Relaxed structures from a DFT study of interstitial H near the interface of orthorhombic HfO2(100) on amorphous SiO2

They can include metastable forms and reference structures, such as a clean host or a free molecule. Learned potentials proposed many of the starting structures, and made any amorphous part.

A periodic cell (HHf100O348Si74, net moment 1 μB), relaxed in HSE06:
523
Lattice="11.312 11.2991 0 -11.2096 11.2991 0 0 0 25.829" pbc="T T T"
O -1.6 7.981 -0.001
O -0.077 10.244 0.047
O -2.654 17.159 0.048
O 2.871 6.003 0.141
O 6.773 12.389 0.146
O 2.99 17.336 0.078
O 0.043 21.375 0.066
O -6.28 7.656 0.221
O 4.942 7.656 0.211
O -4.514 12.37 0.155
O 0.349 6.766 0.325
O 7.25 8.847 0.256
O -3.992 8.864 0.276
O 2.484 10.945 0.316
O -1.968 13.208 0.301
O 9.35 13.167 0.311
O 0.196 17.683 0.341
O -8.764 10.914 0.388
O -6.369 15.447 0.433
O 5.047 15.528 0.379
Hf -2.166 4.113 0.95
Hf -8.821 13.11 0.924
Hf 1.099 4.954 0.953
Hf 3.544 9.298 1.044
Hf -2.149 15.384 0.98
Hf -7.686 9.296 1.105
Hf 2.436 13.101 1.094
Hf 1.498 16.173 1.119
Hf 0.064 19.656 1.144
Hf -0.005 8.582 1.184
Hf 4.612 5.884 1.281
Hf -4.459 10.689 1.266
Hf 6.806 10.693 1.255
Hf -5.354 14.087 1.349
Hf 5.955 14.128 1.33
Hf 4.709 17.206 1.288
Hf -3.048 7.389 1.403
Hf 10.497 11.83 1.422
Hf -0.81 11.903 1.419
Hf -3.023 18.679 1.399
O 8.759 10.682 1.745
O -0.285 15.099 1.739
O -0.384 3.707 1.849
O -2.513 10.71 1.76
O -7.007 12.88 1.781
O 4.319 12.965 1.802
O 1.938 19.637 1.838
O -4.685 6.225 1.903
O 1.859 8.465 1.889
O -4.675 17.507 1.892
O 0.948 1.067 2.443
O 2.015 3.378 2.426
O -5.954 10.023 2.396
O 5.302 10.068 2.386
O -3.564 14.622 2.412
O 7.719 14.632 2.415
O 0.915 12.382 2.47
O 3.139 16.78 2.506
O -1.336 19.18 2.53
O -2.392 5.589 2.576
O 3.202 5.569 2.643
O -1.366 7.905 2.551
O 4.145 7.891 2.63
O 2.048 14.598 2.641
O -2.382 16.882 2.608
O -7.088 7.799 2.658
O -0.28 10.188 2.676
O -4.77 12.304 2.731
O 6.54 12.307 2.719
O -0.194 21.422 2.652
O 0.728 6.134 2.939
O -3.772 8.644 2.996
O 7.475 8.647 2.986
O -8.248 10.626 3.013
O 3.004 10.781 2.997
O -5.927 15.295 3.032
O 5.327 15.377 3.004
O 0.771 17.484 3.005
O -1.479 1.594 3.091
O -1.476 12.986 3.074
Hf 0.261 2.822 3.597
Hf -4.21 5.104 3.644
Hf 2.416 7.303 3.603
Hf -6.64 11.792 3.595
Hf 4.67 11.828 3.602
Hf 0.252 14.139 3.621
Hf -4.194 16.399 3.646
Hf 2.455 18.595 3.62
Hf -2.024 9.656 3.713
Hf 9.25 9.652 3.686
Hf 5.63 8.561 3.948
Hf 3.414 4.056 4
Hf -0.984 6.276 4.009
Hf -5.615 8.543 3.967
Hf -10.012 10.819 3.966
Hf 1.251 10.844 3.978
Hf -3.314 13.111 4.02
Hf 7.993 13.098 4.008
Hf 3.486 15.342 4.032
Hf -0.961 17.583 4.017
O -0.95 4.217 4.513
O -5.438 6.5 4.499
O 5.797 6.508 4.481
O 1.258 8.762 4.498
O -3.179 11.07 4.53
O 8.092 11.051 4.528
O -7.723 13.258 4.452
O 3.597 13.283 4.507
O -0.912 15.539 4.524
O 1.323 20.042 4.499
O 0.515 1.275 5.009
O -1.72 8.073 5.044
O -6.203 10.312 5.008
O 5.048 10.321 5.003
O 0.558 12.598 5.016
O 7.333 14.851 5.039
O -1.675 19.371 5.034
O 2.742 5.806 5.099
O -3.941 14.858 5.051
O 2.828 17.092 5.061
O 1.672 3.531 5.204
O -2.814 5.805 5.201
O 3.924 8.058 5.232
O -2.785 17.105 5.219
O -0.52 21.628 5.237
O -7.322 8.05 5.251
O -0.584 10.344 5.251
O -5.052 12.595 5.314
O 6.228 12.588 5.306
O 1.73 14.835 5.268
O 0.182 6.516 5.717
O -4.324 8.798 5.675
O 6.918 8.792 5.674
O -8.792 11.044 5.697
O 2.456 11.055 5.709
O -2.074 13.332 5.74
O 9.192 13.322 5.744
O -6.559 15.55 5.712
O 4.727 15.554 5.731
O 0.23 17.813 5.734
Hf -2.188 4.068 6.275
Hf 4.55 6.326 6.258
Hf 0.075 8.602 6.252
Hf 6.833 10.844 6.262
Hf -4.435 10.853 6.267
Hf -8.916 13.086 6.254
Hf 2.35 13.096 6.279
Hf -2.152 15.375 6.292
Hf 4.616 17.62 6.272
Hf 0.126 19.89 6.257
Hf 1.359 5.11 6.64
Hf -3.17 7.399 6.585
Hf -7.623 9.639 6.6
Hf 3.634 9.646 6.596
Hf -0.894 11.934 6.604
Hf 10.376 11.921 6.592
Hf -3.133 18.699 6.585
Hf -5.385 14.17 6.652
Hf 5.891 14.161 6.654
Hf 1.402 16.409 6.651
O -4.858 6.218 7.115
O 1.913 8.529 7.124
O -4.818 17.508 7.108
O 1.962 19.825 7.13
O -0.362 3.962 7.157
O -2.622 10.796 7.165
O 8.643 10.788 7.16
O -7.101 13.036 7.177
O 4.166 13.047 7.198
O -0.321 15.271 7.172
O 0.828 1.131 7.569
O -1.396 7.933 7.625
O -5.868 10.204 7.631
O 5.39 10.209 7.63
O 0.875 12.438 7.583
O -1.351 19.23 7.623
O 3.141 5.644 7.67
O -3.607 14.727 7.701
O 7.66 14.727 7.697
O 3.185 16.948 7.66
O -2.514 5.665 7.813
O -7 7.945 7.847
O 4.261 7.948 7.831
O -0.265 10.177 7.799
O -2.472 16.967 7.824
O -0.213 21.469 7.795
O 1.983 3.376 7.902
O -4.714 12.456 7.947
O 6.552 12.453 7.949
O 2.029 14.68 7.936
O 0.767 6.24 8.33
O -3.759 8.533 8.323
O 7.498 8.536 8.321
O 0.817 17.539 8.349
O -1.52 1.738 8.408
O -8.192 10.779 8.358
O 3.067 10.786 8.356
O -1.474 13.046 8.412
O -5.974 15.241 8.412
O 5.291 15.246 8.418
Hf 0.183 2.87 8.918
Hf -4.34 5.198 8.892
Hf 2.496 7.401 8.851
Hf -2.069 9.701 8.859
Hf 9.193 9.699 8.857
Hf -6.488 11.935 8.93
Hf 4.775 11.939 8.936
Hf 0.231 14.174 8.935
Hf -4.293 16.495 8.892
Hf 2.547 18.697 8.863
Hf -10.039 10.776 9.13
Hf 1.22 10.785 9.132
Hf -1.089 6.393 9.161
Hf -1.04 17.693 9.17
Hf 3.41 4.018 9.327
Hf -5.579 8.668 9.277
Hf 5.678 8.671 9.27
Hf -3.312 13.214 9.331
Hf 7.954 13.215 9.328
Hf 3.469 15.315 9.341
O 1.21 8.733 9.637
O 1.259 20.027 9.647
O -5.584 6.576 9.679
O 5.677 6.58 9.671
O -0.991 4.328 9.8
O -0.935 15.632 9.819
O -3.017 11.217 9.943
O 8.248 11.217 9.944
O -7.688 13.25 9.969
O 3.572 13.252 9.979
O 0.64 1.217 10.074
O 0.679 12.52 10.09
O 2.724 5.814 10.229
O -1.698 8.136 10.21
O -6.109 10.434 10.22
O 5.139 10.431 10.226
O 2.777 17.112 10.237
O -1.65 19.435 10.211
O -0.594 10.341 10.332
O -0.542 21.639 10.33
O -2.881 5.951 10.371
O -3.936 14.999 10.386
O 7.323 14.999 10.385
O -2.833 17.249 10.376
O -7.39 8.17 10.521
O 3.868 8.166 10.501
O 1.6 3.53 10.587
O -5.049 12.749 10.595
O 6.211 12.748 10.593
O 1.651 14.829 10.615
O -4.285 8.92 10.944
O 6.97 8.922 10.94
O 0.004 6.542 10.988
O -6.574 15.59 11.028
O 4.685 15.592 11.043
O 0.05 17.841 11.005
O -2.153 2.202 11.129
O -9.007 10.808 11.097
O 2.257 10.816 11.095
O -2.1 13.5 11.132
Hf 4.443 6.38 11.41
Hf 0.123 8.633 11.408
Hf 4.493 17.684 11.425
Hf 0.17 19.934 11.419
Hf -2.255 4.262 11.466
Hf -9.044 12.843 11.48
Hf 2.213 12.851 11.493
Hf -2.204 15.559 11.475
Hf -4.552 10.924 11.641
Hf 6.702 10.926 11.64
Hf 9.987 11.705 11.647
Hf -1.262 11.709 11.653
Hf 1.236 5.257 11.819
Hf -3.058 7.533 11.818
Hf 1.28 16.557 11.842
Hf -3.011 18.833 11.816
O -4.9 6.341 12.14
Hf -5.321 14.337 12.078
Hf 5.94 14.341 12.087
O -4.852 17.634 12.133
O 1.816 8.203 12.264
Hf -7.935 9.47 12.303
Hf 3.338 9.464 12.272
O 1.857 19.511 12.286
O -0.437 3.986 12.458
O -0.396 15.282 12.496
O 0.281 1.478 12.57
O -2.823 11.048 12.561
O 8.428 11.05 12.563
O 0.336 12.782 12.592
O 3.013 5.784 12.801
O 3.051 17.106 12.815
O -1.39 8.156 12.853
O -0.297 10.285 12.9
O -7.748 12.286 12.925
O 3.51 12.307 12.935
O -1.35 19.458 12.858
O -0.264 21.587 12.902
O -2.499 5.784 12.958
O -6.096 10.349 13.045
O 5.159 10.357 13.04
O -2.455 17.086 12.959
O 4.601 7.718 13.127
O -5.133 12.556 13.095
O 6.124 12.56 13.096
O 1.897 3.266 13.218
O -6.656 7.715 13.153
O -3.76 15.089 13.194
O 7.507 15.089 13.194
O 1.943 14.579 13.252
Si 0.281 2.872 13.361
Si 0.332 14.17 13.396
Si 6.079 7.201 13.542
O -3.984 8.242 13.524
O 7.265 8.241 13.518
Si -5.173 7.204 13.553
O -6.679 14.698 13.551
O 4.586 14.717 13.564
O 0.806 5.827 13.741
Si -6.431 11.803 13.744
Si 4.825 11.808 13.746
O 0.85 17.136 13.762
Si -0.943 9.252 13.985
Si -0.917 20.561 13.992
Si -3.458 5.135 14.118
O 2.721 9.835 14.143
Si -3.418 16.437 14.115
O -8.554 9.845 14.173
Si 3.157 3.487 14.347
Si 2.281 6.097 14.288
Si 2.324 17.423 14.308
Si 3.215 14.81 14.367
O -4.792 5.985 14.593
O -4.756 17.283 14.587
O -0.289 2.706 14.807
O 0.325 8.694 14.798
O -0.23 13.976 14.846
O 0.348 20.018 14.817
O 2.884 4.859 15.143
Si 1.897 8.897 15.143
O -2.07 9.59 15.092
O 9.148 9.593 15.085
O 2.552 7.411 15.159
O 2.946 16.188 15.156
O 2.568 18.736 15.194
Si 1.916 20.226 15.182
O -6.463 11.957 15.371
O 4.801 11.964 15.372
O -8.374 13.619 15.426
O -2.578 4.969 15.458
O 2.907 13.65 15.456
O -2.537 16.281 15.454
O -10.861 11.611 15.892
O 0.434 11.598 15.948
Si -0.239 1.789 16.132
Si -0.193 13.059 16.174
Si -7.14 13.103 16.328
Si 4.146 13.115 16.34
O -1.785 7.342 16.421
O -1.756 18.659 16.423
O 9.527 12.895 16.547
O -6.199 14.431 16.492
O 5.102 14.43 16.513
Si -2.063 8.934 16.588
O -1.741 12.848 16.579
Si -2.064 20.248 16.586
Si -1.879 5.759 16.699
O 1.821 9.51 16.659
Si -1.844 17.074 16.695
O 1.815 20.864 16.693
O -0.473 5.032 17.032
O -0.448 16.326 17.036
Si 0.589 10.452 17.108
Si 0.564 21.81 17.102
O 0.569 2.662 17.223
O 0.584 13.934 17.285
O 7.526 14.344 17.329
O -3.763 14.354 17.264
O -0.834 20.995 17.347
O -3.481 9.154 17.388
O 7.722 9.155 17.39
O -0.819 9.656 17.354
Si -5.219 14.863 17.699
Si 6.067 14.861 17.735
O -7.568 12.675 17.837
O 3.722 12.669 17.844
Si -2.563 13.459 17.822
Si 8.746 13.452 17.836
Si -0.19 3.81 18.07
O -2.658 5.535 18.079
Si -0.182 15.112 18.09
O -5.171 16.436 18.096
O 6.12 16.437 18.128
O -2.637 16.868 18.07
O -10.531 11.452 18.417
O 0.922 11.275 18.461
O -1.524 3.081 18.666
O -3.184 12.248 18.673
O 8.192 12.198 18.666
O -1.538 14.401 18.657
Si -4.161 8.901 18.862
Si 7 8.908 18.851
Si -3.948 5.787 18.978
O -5.692 14.037 19.002
O 5.584 14.031 19.029
Si -3.94 17.099 18.952
O -3.945 7.361 19.242
O 7.214 7.368 19.228
O -5.767 9.066 19.163
O 5.392 9.074 19.157
O 0.697 4.293 19.301
Si -6.995 13.139 19.301
Si 4.265 13.149 19.314
O 0.693 15.606 19.322
O 1.238 6.868 19.647
O 1.306 18.185 19.572
O 0.808 20.704 19.765
O -3.404 9.907 19.878
O 7.714 9.916 19.891
Si 0.352 10.913 19.927
Si 0.388 22.234 19.899
O 0.483 9.323 20.014
Si 8.49 11.322 19.98
Si -2.759 11.38 19.961
O -1.176 11.318 20.054
O -6.54 11.831 20.104
O 10.039 11.039 20.167
O 4.704 11.86 20.156
Si 1.159 5.409 20.337
O -7.949 13.956 20.343
O 3.293 13.989 20.31
Si 1.235 16.742 20.297
O -3.825 5.05 20.402
O -8.123 8.597 20.408
O 3.025 8.702 20.373
O -3.792 16.363 20.373
Si 1.617 19.519 20.431
Si 1.493 8.205 20.525
Si -6.528 8.758 20.584
Si 4.625 8.795 20.581
O 2.745 16.456 20.75
O 2.636 5.102 20.879
O -10.209 11.71 21.103
O 1.153 11.667 21.084
O 8.047 12.188 21.241
O -6.148 15.619 21.207
O 5.125 15.598 21.238
O -5.949 7.437 21.317
O 5.16 7.451 21.318
O -3.241 12.16 21.263
Si 3.541 3.89 21.392
Si 3.578 15.228 21.353
O 0.186 5.481 21.635
O 0.315 16.843 21.629
O -6.199 9.91 21.679
O 4.958 9.921 21.701
Si -6.537 11.476 21.686
Si 4.707 11.504 21.737
Si -4.645 15.91 21.662
Si 6.629 15.89 21.689
O 0.94 19.351 21.898
O 1.017 7.919 22.049
O -3.978 14.562 22.222
O 7.297 14.542 22.252
O -7.956 11.727 22.352
Si 7.311 12.949 22.417
Si -3.985 12.97 22.402
Si -9.531 11.917 22.541
O 3.332 11.854 22.458
Si 1.737 11.99 22.538
O 5.831 12.331 22.547
O -5.484 12.386 22.503
Si 0.47 18.032 22.728
O -4.739 5.743 22.829
Si 0.436 6.595 22.793
O -4.725 17.075 22.788
Si -5.728 7.025 22.866
Si 5.453 7.026 22.852
O 3.231 15.031 22.907
O 3.303 3.656 22.982
O 1.355 2.084 23.143
O 1.298 13.441 23.068
O 4.086 6.685 23.625
O -10.005 10.822 23.648
O 1.225 10.913 23.648
O 4.182 18.044 23.595
O -0.888 18.093 23.593
O -0.915 6.733 23.658
O -5.021 8.216 23.735
O 6.172 8.215 23.713
O 1.668 17.803 23.75
O 1.61 6.217 23.819
O -3.154 12.71 23.77
O 8.17 12.679 23.768
Si 2.258 14.369 24.045
Si 2.474 2.822 24.098
Si 2.818 6.944 24.626
Si 2.922 18.323 24.596
H -0.146 15.515 24.789
O -7.902 13.038 24.932
O 1.382 15.364 24.965
O -1.067 15.862 24.97
O 2.659 8.467 25.136
O 3.099 13.448 25.063
Si -1.172 17.622 25.141
Si -5.355 8.688 25.224
Si 5.879 8.681 25.213
Si -10.077 10.966 25.24
Si 1.144 11.117 25.228
O 2.759 19.825 25.159
Si -1.105 6.429 25.252
Si -3.334 13.229 25.258
Si 7.995 13.201 25.259
O 1.836 3.542 25.467
O -0.615 4.784 25.508
O -6.036 10.102 25.615
O 5.216 10.107 25.599
O -3.847 14.709 25.638
O 7.525 14.708 25.597
O 0.582 1.129 25.745
O -2.645 5.892 25.817
O 0.619 12.56 25.787
O -1.556 19.201 25.783
